Computed values

Task: estimate the HSE result for Ge10SiC (Cm).
Answer: formation energy per atom 0.2 eV per atom

Q: What does GGA-PBEsol give for orthorhombic KAgO₂ (Pmmm)?
A: The formation energy per atom is -0.7 eV per atom.

Task: estimate the PBEsol+D3(BJ) result for monoclinic C₈H₆O₂ (P2₁/c) (remark: doubtful: it includes the strain energy of another functional's geometry).
Answer: formation energy per atom -0.1 eV per atom

Q: What does r²SCAN give for TaNbS8 (P422)?
A: The formation energy per atom is -0.7 eV per atom.